First-principles data

DFT (r2SCAN) run on N-for-O substitution in amorphous In-Ga oxide with 1 In to every 5 Ga, charge +1, as N bonded to an O, with O bonded to Ga at 1.86 Å, Ga at 1.97 Å, and N bonded to Ga at 2.00 Å, Ga at 2.01 Å, Ga at 2.12 Å (remark: a learned potential made the glass) finished: O-N bond length = 1.516 Å, highest harmonic wavenumber of the defect's atoms, with the host held = 812 cm-1, Bader charge of that O = -0.94 e, Bader charge of that N = -0.91 e
r2SCAN+rVV10 run on wurtzite GaN with Be on 4.17% of the cation sites and Ti on 4.17% of the cation sites, stress-free, one quasi-random Ga44Be2Ti2N48 cell finished: mean Born effective charge of Ga (perpendicular to c) = 2.65 e, mean Born effective charge of Ga (along c) = 2.79 e, mean Born effective charge of Be (perpendicular to c) = 1.87 e, mean Born effective charge of Be (along c) = 1.99 e, mean Born effective charge of Ti (perpendicular to c) = 3.27 e, mean Born effective charge of Ti (along c) = 3.75 e
DFT (r2SCAN) run on amorphous Ga-Zn oxide (Ga:Zn = 1:1), Ga atom (neighbours O at 1.81, 1.85, 1.91 and 1.94 Å; nearest metal Ga at 2.87 Å; 3.19 Å from the defect) at interstitial H (charge 0; as H on metal; nearest metals Zn at 1.8 Å, Zn at 1.9 Å, Ga at 2.5 Å, Ga at 3.2 Å and Zn at 3.5 Å) (remark: a learned potential made the glass; the structure isn't a minimum in HSE06; this method's Ga and In couplings were 30 to 70% too small in two measured radicals; the isotropic part lacks core polarization; this form is never the stable one in HSE06) finished: isotropic ⁶⁹Ga hyperfine coupling = -24.4 MHz, principal ⁶⁹Ga hyperfine value (smallest in size) = -23.2 MHz, principal ⁶⁹Ga hyperfine value (middle in size) = -24.8 MHz, principal ⁶⁹Ga hyperfine value (largest in size) = -25.1 MHz
r2SCAN+rVV10 run on wurtzite GaN containing 16.7 at.% indium relative to total cations, (0001) film, +2% epitaxial strain, one Ga₄₀In₈N₄₈ SQS supercell, single-domain state (remark: not checked against measurements) finished: piezoelectric constant e33 = 1.15 C/m², piezoelectric constant e31 = -0.29 C/m², piezoelectric constant e15 = -0.23 C/m², piezoelectric constant e31,f of a clamped film = -0.62 C/m²
HSE06 (partly with r2SCAN force constants) + T-matrix and Boltzmann transport run on α-Al₂O₃, Cᵢ, defect charge +4, concentration 1e20 cm⁻³, carrier-phonon scattering not included (remark: the same calculation in r2SCAN missed its lab check on dopants that give free carriers; the defect's scattering is probably a little low) finished: mean phonon-defect scattering rate from the force-constant change alone (2 THz) = 1.5 ns⁻¹, mean phonon-defect scattering rate from the force-constant change alone (3 THz) = 7.2 ns⁻¹, mean phonon-defect scattering rate from the force-constant change alone (4 THz) = 27 ns⁻¹, mean phonon-defect scattering rate from the force-constant change alone (6 THz) = 280 ns⁻¹, mean phonon-defect scattering rate from the force-constant change alone (8 THz) = 290 ns⁻¹, mean phonon-defect scattering rate from the force-constant change alone (12 THz) = 310 ns⁻¹
r2SCAN on r2SCAN+rVV10 geometries run on clean (110) surface of tungsten, surface W atom (bonded to 10 W, and to O of the adsorbate; level with the adsorbate-free surface's top heavy atom; one of 3 alike) beside intact adsorbed HCOOH, surface concentration Γ = 0.88 nm⁻² finished: Bader charge of W (ground state) = 0.24 e, Bader charge of W (with the core hole, counting its charge) = -0.31 e
RPBE//rev-vdW-DF2 run on AlFI2 adsorbed on Al/Rh-terminated RhAl(110) (remark: the same calculation in rev-vdW-DF2 missed its lab check on binding energies; a bond is so stretched that an adsorbate may be little more than its pieces; some starts fell apart, so it may be short-lived) finished: harmonic free energy of adsorption at 10 Pa (200 °C) = -0.54 eV, harmonic free energy of adsorption at 10 Pa (300 °C) = -0.28 eV, harmonic free energy of adsorption at 10 Pa (400 °C) = -0.02 eV
LC-ωPBE-D3(BJ)/SMD//B3LYP-D4 run on germanium–hydrogen bond cleavage by HF in aqueous media for germanium modeled as a GeH(GeH₃)(OH)–H cluster, 1 M etchant, +3 explicit H2O, direct reaction, no adduct formed (remark: this method missed its lab check; ωB97M-V's barriers for Ge and SiGe are far above those from measured etch rates) finished: Gibbs energy barrier at 25 °C (largest rise from the reactants or any minimum reached first) = 127.5 kJ/mol, log10 of the Eyring rate per bond in s⁻¹ (25 °C, 1 mol/L of etchant) = -9.5
DFT (r2SCAN) run on Zn/Zr co-doped rocksalt AlN with 4.17% Zn and 4.17% Zr on the cation sites, relaxed lattice parameters and positions (zero stress), one Al₄₄Zn₂Zr₂N₄₈ SQS, no configurational averaging (remark: not checked against measurements) finished: lattice constant a = 4.087 Å
ωB97X-D3(BJ) run on WOF₄ + SiH₄ → W(SiH₃)(OH)F₄ (addition, gas phase) finished: H-Si distance (broken bond, in the product) = 3.78 Å, H-Si Mayer bond order (broken bond, in the product) = 0.00, W-Si distance (new bond in the product) = 2.56 Å, W-Si Mayer bond order (new bond in the product) = 0.97, H-O distance (new bond in the product) = 0.97 Å, H-O Mayer bond order (new bond in the product) = 0.93
r2SCAN+rVV10 run on wurtzite GaN containing 16.7 at.% indium relative to total cations, stress-free, Ga₄₀In₈N₄₈ SQS supercell, one configuration, monodomain finished: clamped-ion piezoelectric constant e33 = -0.86 C/m², internal-strain part of the piezoelectric constant e33 = 1.75 C/m², clamped-ion elastic constant C33 = 433 GPa
transition-state theory on RPBE//r2SCAN+rVV10 run on α-cristobalite SiO2(101) with 4.9 single silanols per nm², etch step (*O)2SiF2 + MeOH(g) → (*O)SiF2(OCH3) + *OH (MeOH breaking the Si-O back bond; once the site has reacted with 1 HF), 1.63 nm² cell (remark: r2SCAN+rVV10 missed its lab check on barriers; a higher saddle may lie on the way) finished: log10 of the rate of crossing the barrier in s⁻¹ (from the gas at 1 Torr, per free site, 250 °C) = -10.6, log10 of the rate of crossing the barrier in s⁻¹ (from the gas at 1 Torr, per free site, 600 °C) = -5.9, log10 of the rate constant of crossing the barrier in s⁻¹ (from the adsorbed state, 25 °C) = -13.8, log10 of the rate constant of crossing the barrier in s⁻¹ (from the adsorbed state, 250 °C) = -3.0, log10 of the rate constant of crossing the barrier in s⁻¹ (from the adsorbed state, 600 °C) = 2.8
r2SCAN+rVV10//rev-vdW-DF2 run on HCO on (110)-oriented tetragonal MoSi₂ with a mixed Mo/Si terminating layer (remark: the same calculation in rev-vdW-DF2 missed its lab check) finished: formation energy (against CH4(g), H2O(g) and H2(g)) = 0.77 eV
RPBE//rev-vdW-DF2 run on Al(C₂H₅)₂F adsorbed on the Al-terminated (110) surface of γ-TiAl (remark: the same calculation in rev-vdW-DF2 missed its lab check) finished: adsorption energy (negative if bound) = -0.61 eV, formation energy (against Al(s), CH4(g), HF(g) and H2(g)) = 1.33 eV
DFT-PBEsol run on cubic NiAl (Pm3̄m), randomly distributed C interstitials, 11.8 per 100 host lattice sites, initially placed at the site picked by a machine-learned interatomic potential (remark: the interstitials may not be on their most stable site; many interstitials left their starting site; many defects may have changed form on relaxing; a cell changed shape, which a film might not allow) finished: density of states at the Fermi level = 0.38 states/(eV atom)
scalar-relativistic r2SCAN run on pair of neutral Nb and Cd atoms in vacuum, sign convention: + for a positive Cd end, state: lowest found finished: dipole moment (0.7 Å apart) = -5.08 D, dipole moment (0.8 Å apart) = -0.70 D, dipole moment (0.9 Å apart) = -4.01 D, dipole moment (1 Å apart) = -4.54 D, dipole moment (1.1 Å apart) = -4.99 D, dipole moment (1.2 Å apart) = -5.22 D
LAK on r2SCAN geometries run on non-crystalline In-Zn oxide of metal composition In:Zn = 1:5, In atom (bonded to 5 O; to 6 O without the defect; 2.17 Å from the defect) at an O vacancy (charge 0; the missing O was bonded to 1 In and 3 Zn; nearest metals Zn at 1.7 Å, Zn at 1.8 Å, Zn at 2.1 Å, In at 2.2 Å and Zn at 2.9 Å) (remark: such values missed their lab check, which had only other elements; a learned potential made the glass; it may ionize in a larger cell; the sign means little, as η is near 1) finished: quadrupole coupling C_Q of ¹¹⁵In = -133 MHz
DFT-PBEsol run on the fcc Cu(111) / Hf-terminated CuAl2-type Hf2Si(110) junction, listed from the bottom up, matched at 13:3 surface cells, strained by up to 0.9%, each crystal's close-packed rows turned from the last one's by 11° (remark: the same calculation in r2SCAN missed its lab check; an idealized interface) finished: work of adhesion (between the lower Cu and the upper Hf2Si) = 3.28 J/m²
r2SCAN+rVV10 run on short-circuited CoAl(110)/ZrO₂(001)/CoAl(110) capacitor with a ferroelectric Pca2_1 film, 8-cation-layer film, CoAl (CsCl structure) strained to the film lattice, abrupt monodomain model, polarization referenced to the cubic fluorite phase and pointing from the first layer to the last (remark: not checked against measurements; the electrode is strained by up to 6.5%) finished: mean cation Bader charge in cation plane 1 = 2.54 e, mean cation Bader charge in cation plane 2 = 2.67 e, mean cation Bader charge in cation plane 3 = 2.68 e, mean cation Bader charge in cation plane 4 = 2.68 e, mean cation Bader charge in cation plane 5 = 2.68 e, mean cation Bader charge in cation plane 6 = 2.68 e
PBEsol ΔSCF on r2SCAN geometries run on TiN(001)/m-ZrO₂(010)/TiN(001) stack with 5.5 extra O atoms per nm², added C atom (bonded to 1 N at 1.34 Å, 2 Ti at 1.94 to 2.11 Å and 1 Zr at 2.38 Å; 0.8 Å outside the electrode's outer plane) at C on O's site (0.8 Å outside the electrode's outer plane) in a stack (remark: atoms' shifts narrowly missed their lab check; one small model of the interface; includes a wider rearrangement of the stack; atoms move off their sites; the oxide's binding energies are probably too high) finished: core-level C 1s binding energy (from the Fermi level, calibrated to one measured line) = 282.83 eV
DFT (r2SCAN) run on a-In–Ga–Zn–O with cation ratio In:Ga:Zn = 3:1:2, Zn atom (bonded to 4 O; 2.35 Å from the defect) at interstitial H (charge +1; as a hydroxyl; nearest metals Zn at 2.3 Å, Zn at 2.3 Å, Zn at 2.5 Å, In at 2.6 Å and In at 2.7 Å) (remark: such values missed their lab check; a learned potential made the glass; the sign means little, as η is near 1) finished: quadrupole coupling C_Q of ⁶⁷Zn = -23.2 MHz, field-gradient asymmetry η = 0.93
RPBE//rev-vdW-DF2 run on Ti(N(CH3)2)(NH2)Cp adsorbed on N/Ti-terminated TiN(100) (remark: the same calculation in rev-vdW-DF2 missed its lab check) finished: formation energy (against Ti(s), CH4(g), NH3(g) and H2(g)) = 6.82 eV
LAK on r2SCAN geometries run on Sn-doped Si (Fd-3m, 3.9×10²⁰ cm⁻³, 0.781 at.% substitutional Sn), periodic neutral impurities, r2SCAN lattice of the undoped host, spin-orbit coupling neglected (remark: not checked against measurements) finished: number of free carriers per dopant in the host's bands = 0.00
ωB97M-V//ωB97X-D3(BJ) run on gas-phase ion-pair formation e⁻ + Hf(NEt2)3 → Hf(NEt2)2⁺ (rearranged) + NEt2⁻ + e⁻ (remark: not checked against measurements) finished: thermochemical threshold energy at 0 K = 8.38 eV